Within r²SCAN, YbPdIn₄ in Cmcm is found to have an unscreened Drude plasma energy of 4.54 eV, a smallest principal value of unscreened ħω_p of 3.69 eV, a lowest plasmon energy of 11.87 eV, a plasmonic quality factor −ε1/ε2 at 633 nm of 0.46, a solar-weighted absorptance of an optically thick sample of 31 % and a visible transmittance T_vis at a film thickness of 10 nm of 18 %. Within r²SCAN, CaMgAgZn in F4̄3m is found to have an unscreened Drude plasma energy of 6.41 eV, a lowest plasmon energy of 10.55 eV, a plasmonic quality factor −ε1/ε2 at 633 nm of 3.0, a solar-weighted absorptance of an optically thick sample of 18 %, a visible transmittance T_vis at a film thickness of 10 nm of 51 % and an absorptive part ε2 of the interband dielectric function averaged from 800 to 2500 nm of 42. Ba2Ga2As2P in C2/m was studied in r²SCAN+rVV10, where its unscreened Drude plasma energy equals 3.02 eV, its smallest principal value of unscreened ħω_p equals 0.79 eV, its lowest plasmon energy equals 11.91 eV, its interband transition threshold equals 0.48 eV, its solar-weighted absorptance of an optically thick sample equals 59 % and its visible transmittance T_vis at a film thickness of 10 nm equals 39 %. Within r²SCAN, CeAu2Cd in Fm-3m is found to have an unscreened Drude plasma energy of 5.40 eV, a lowest plasmon energy of 11.43 eV, a plasmonic quality factor −ε1/ε2 at 633 nm of 0.53, a solar-weighted absorptance of an optically thick sample of 35 %, a visible transmittance T_vis at a film thickness of 10 nm of 38 % and an absorptive part ε2 of the interband dielectric function averaged from 800 to 2500 nm of 31. NiPt₃ in I4/mmm was studied in r²SCAN, where its unscreened Drude plasma energy equals 6.05 eV, its smallest principal value of unscreened ħω_p equals 5.71 eV, its plasmonic quality factor −ε1/ε2 at 633 nm equals 0.82, its solar-weighted absorptance of an optically thick sample equals 25 %, its visible transmittance T_vis at a film thickness of 10 nm equals 17 % and its hyperbolic bandwidth equals 0.00 eV. Ta₄MoMn in P4/mmm was studied in r²SCAN, where its unscreened Drude plasma energy equals 5.82 eV, its smallest principal value of unscreened ħω_p equals 4.03 eV, its lowest plasmon energy equals 22.30 eV, its solar-weighted absorptance of an optically thick sample equals 38 %, its visible transmittance T_vis at a film thickness of 10 nm equals 15 % and its hyperbolic bandwidth equals 0.00 eV. ZrPt7 in I4/mmm was studied in r²SCAN, where its unscreened Drude plasma energy equals 4.18 eV, its smallest principal value of unscreened ħω_p equals 2.94 eV, its plasmonic quality factor −ε1/ε2 at 633 nm equals 0.40, its solar-weighted absorptance of an optically thick sample equals 32 %, its visible transmittance T_vis at a film thickness of 10 nm equals 18 % and its hyperbolic bandwidth equals 0.00 eV. Sr₂Pd₃Au₄ in Fmmm was studied in r²SCAN, where its unscreened Drude plasma energy equals 3.92 eV, its smallest principal value of unscreened ħω_p equals 3.37 eV, its lowest plasmon energy equals 22.34 eV, its plasmonic quality factor −ε1/ε2 at 633 nm equals 0.12, its solar-weighted absorptance of an optically thick sample equals 44 % and its visible transmittance T_vis at a film thickness of 10 nm equals 26 %.